First-principles data

Crystal  Case  Theory  Remark  TS energy relative to separated reactants [eV]  Shift of the transition-state energy by the inhibitor, inhibited less uninhibited surface, each at its best site [eV]
amorphous SiO₂ with 4.1×10¹⁴ OH/cm²  reaction O-H* + Ru(PhEt)(Et-chd) → O-Ru(PhEt)(Et-chd·H)* (Ru(PhEt)(Et-chd) = (1-ethyl-1,4-cyclohexadiene)(ethylbenzene)ruthenium) at a full inhibitor layer of acetic acid (bound by AcOH + OH* → C2H3O2* + H2O; 3.4 per nm²), less one molecule per cell,, 1.45 nm² periodic slab model  rev-vdW-DF2//r2SCAN+rVV10  not checked against measurements; a spectator ligand has slipped on or left its metal; an unconfirmed saddle; one patch of a glass that a learned potential made; the slab has a lower form  0.94  1.58